As measured, MoSi2 (C11_b, I4/mmm) has a density of 6.31 g/cm³. At the r²SCAN level, MoSi2 (molybdenum disilicide) (Pnma, #62) shows a density of 5.98 g/cm³, an energy above competing phases of 8 meV/atom, a cohesive energy of 5.45 eV/atom and a states at Fermi level of 0.07 per eV per atom.
At the r²SCAN level, HfPt6O8 (Fm-3m, #225) shows a bulk modulus of 192 GPa.
At the r2SCAN+rVV10 level, Cs4Pb3Ge (P-43n) shows a formation energy of -0.38 eV/atom.
According to r2SCAN+rVV10, SnGaCsTe4 (P4/n, #85) has a volume of 40.6 Å³/atom.
According to r2SCANh, Cs2LuGaO4 (P1) has a volume of 21.8 Å³/atom.
At the r²SCAN level, YSc6Se8 (P63mc) shows a density of 4.94 g/cm³, an energy above competing phases of 12 meV/atom, a cohesive energy of 5.17 eV/atom and a states at Fermi level of 0.35 per eV per atom.
At the a learned potential, on a structure that the potential relaxed and DFT didn't level, PtPdAg2S4 (Pmma, #51) shows a volume by a learned potential, on a structure that it relaxed and DFT didn't of 19.90 Å³ per atom, a formation energy by a learned potential, on a structure that it relaxed and DFT didn't of -0.235 eV per atom and an energy above rivals by a learned potential, on a structure that it relaxed and DFT didn't of 50 meV per atom.
At the r2SCAN+rVV10 level, SnZnSe3 (C222_1, #20) shows a bulk modulus of 34 GPa.
According to Boltzmann transport at a constant relaxation time (r2SCAN's bands fitted to HSE06's, with spin-orbit coupling), CaTe2 (Pa-3, #205) (temperature: 600, bands: hse06, doping: 21) has a Seebeck coefficient with 10²¹ holes per cm³ at 600 K from the bands alone of 170 μV/K, a conductivity mass with 10²¹ holes per cm³ at 600 K of 5.08 mₑ, a complexity factor with 10²¹ holes per cm³ at 600 K of 0.6, a peak power factor with holes at 600 K for 10 fs of 16.6 μW/(cm K²), a peak power factor with holes at 600 K for 10 fs along the best axis of 16.6 μW/(cm K²) and a ratio of the best axis's peak power factor with holes at 600 K to the worst axis's at that doping of 1.0.
At the r²SCAN level, Al12Be12Li5 (I-43m, #217) shows a spin polarisation of the current, negative for the minority spin of 0.00 %, a lowest plasma frequency of any direction of 3.75 eV, a highest plasma frequency of any direction of 3.75 eV, a resistivity times mean free path of 26.2 10⁻¹⁶ Ω m², a resistivity times mean free path, along the best axis of 26.2 10⁻¹⁶ Ω m² and a resistivity times mean free path, along the worst axis of 26.2 10⁻¹⁶ Ω m².
According to a calculation of effective masses (r2SCAN on HSE06's structure, without spin-orbit coupling), Li2CdGeO4 (Pmn21) has a distance from the electrons' edge to the other spin's of 0.00 eV, an electrons' distance to the next band at their edge of 2.82 eV, a holes' least distance to the next band, among the states near their edge of 0.00 eV, a hole mass in the lightest direction of 1.20 mₑ, a hole mass in the heaviest direction of 15.72 mₑ and a distance from the holes' edge to the other spin's of 0.00 eV.
According to r²SCAN, Bi2Ca3O8 (I4_1/a, #88) has a bulk modulus of 111 GPa.